Mo native oxide, modeled as a-MoO3 with 4.1 OH/nm², reaction O-H* + Ru(EtCp)(NC4H4) → O-Ru(EtCp)* + pyrrole (Ru(EtCp)(NC4H4) = (ethylcyclopentadienyl)(pyrrolyl)ruthenium), lateral cell area: 1.46 nm² by rev-vdW-DF2//r2SCAN+rVV10 (remark: r2SCAN+rVV10 missed its lab check on barriers; from a constrained structure, not a true saddle; one patch of a glass that a learned potential made) => activation energy from the adsorbed state 0.52 eV, apparent activation energy relative to the separated reactants -0.79 eV